Simulation summary

crystal; symmetry; system; theory; migration barrier for interstitial Ag along the easiest path, by a learned potential [eV]
hexagonal strontium aluminate; P6₃; ion: Ag, by: interstitial, directions: 1; a learned potential (on structures that it relaxed and DFT didn't); 1.57